| formula | space group | case | functional | mean density of states in a window of roughly ±0.4 eV centred on EF [states/eV per atom] |
|---|---|---|---|---|
| Sn2Si6C5Ge3 | Pm | neutral Si vacancy (site 6 of 6), 32-atom cell | HSE06 | 0.104 |
| TiW5AlCu | Pmm2 | - | BEEF-vdW | 0.897 |
| rhombohedral LaCuO3 | R-3c, rhombohedral | Sb at the Cu position (SbCu), substituted fraction x = 1/8 | r2SCAN | 0.266 |
| hexagonal titanium monoselenide | P-6m2, hexagonal | Te at the Se position (TeSe), substituted fraction x = 1/18 | HSE06 | 0.175 |